First-principles data

Crystal	Space group	Theory	Result
MgZrAs₂	R-3m, #166	DFT (r2SCAN)	formation energy -0.98 eV atom⁻¹
Cr₄HO₆	R3, #146	r2SCAN+U	formation energy -1.95 eV atom⁻¹
Rb₂Zr₂Nb₅O₁₀ (001)	I4/mmm, #139	DFT (r2SCAN)	surface energy γ 0.22 J/m²
Ca4CdO5	I4/m	HSEsol	formation energy -2.71 eV atom⁻¹
HfTaC₂	Fd-3m, #227	DFT (r2SCAN)	total magnetic moment per atom 0.00 μB per atom
SrLaPSe (110)	P4/mmm, #123	DFT (r2SCAN)	surface energy γ 0.52 J/m²
Co₂Pt₃Ge₃	Pbam, #55	DFT (r2SCAN)	total magnetic moment per atom 0.00 μB per atom
Ta₂WN₅ (101)	C2/m, #12	DFT (r2SCAN)	surface energy γ 1.25 J/m²